{"compound": "PbSi2Ge3", "space_group": "Cm", "system": "Al substituting for Si (site 2 of 4), 12.5% Al", "method": "GGA-PBEsol", "DOS within ~0.4 eV of EF [states/eV per atom]": 0.146}
{"compound": "Nb1 S3 Se1 W1", "space_group": "P3m1", "system": "substitutional bromine impurity at the sulfur site (site 2 of 3), 1/12 substitution", "method": "PBE+rVV10L", "DOS within ~0.4 eV of EF [states/eV per atom]": 0.309}
{"compound": "B6 Nd1", "space_group": "Pm-3m", "system": "neutral vacancy on the boron sublattice, cell size N_atoms = 28", "method": "GGA-PBEsol", "remark": "doubtful", "DOS within ~0.4 eV of EF [states/eV per atom]": 0.900}
{"compound": "BaHg", "space_group": "Pm-3m", "system": "neutral Ba vacancy, 32-atom cell", "method": "GGA-PBE", "DOS within ~0.4 eV of EF [states/eV per atom]": 0.849}
{"compound": "In5 N2 P3", "space_group": "Cm", "system": "substitutional ruthenium impurity at the indium site (site 4 of 5), 1/15 substitution", "method": "r²SCAN", "DOS within ~0.4 eV of EF [states/eV per atom]": 0.107}
{"compound": "CsCl-type MnZn", "system": "substitutional cadmium impurity at the zinc site, 1/16 substitution", "method": "GGA-PBE", "DOS within ~0.4 eV of EF [states/eV per atom]": 0.604, "net spin magnetization integrated over the cell [Bohr magnetons]": 0.000, "largest local spin magnetic moment μ_spin [Bohr magnetons]": 3.291}
{"compound": "C3 Ge1 Si4", "space_group": "P-43m", "system": "substitutional phosphorus impurity at the germanium site, 1/4 substitution", "method": "GGA-PBEsol", "DOS within ~0.4 eV of EF [states/eV per atom]": 0.046}
{"compound": "Au1 Tl2", "space_group": "I4/mcm", "method": "GGA-PBEsol", "DOS within ~0.4 eV of EF [states/eV per atom]": 0.441}